Computed values

intermetallic La2Sn (I4/mmm)
functional: r²SCAN
magnetic moment: 0.00 μB per atom

iron silicide (FeSi64) (P-43m)
functional: r²SCAN
nearest neighbours (Si–Si): 2.35 Å
nearest neighbours (Fe–Si): 2.39 Å

intermetallic Sr3Pt2Bi3 (Cmcm)
functional: r²SCAN+rVV10
interband ε2 (0.5 eV): 29
interband ε2 (0.75 eV): 19
interband ε2 (1 eV): 15
interband ε2 (1.25 eV): 13
interband ε2 (1.5 eV): 13
interband ε2 (2 eV): 13

potassium calcium vanadium bromide (KCaVBr6) (C2/c)
functional: r²SCAN+U+rVV10
electron effective mass: 11.00 electron masses